fluorite-type FeSi2, +1% equibiaxial strain in (111); vdW-DF-cx; density of states within about 0.2 eV of the Fermi level 0.877 states/eV per atom; mean Fermi velocity 4.001 10⁵ m/s; energy relative to the unstrained cell 1.301 meV/atom; mean in-plane stress, positive in tension 2.012 GPa
antiperovskite La3InO (Pm-3m); DFT-PBEsol; volume 25.1 Å³/atom
D0a MoNi3, +2.4% equibiaxial strain in (010); DFT-PBEsol; density of states within about 0.2 eV of the Fermi level 0.707 states/eV per atom; energy relative to the unstrained cell 18.28 meV/atom; mean in-plane stress, positive in tension 10.71 GPa
BaSm2Se3 (P-3m1); PET-OMat-S (machine-learned potential) (remark: without LO-TO splitting); highest zone-center phonon 173 cm-1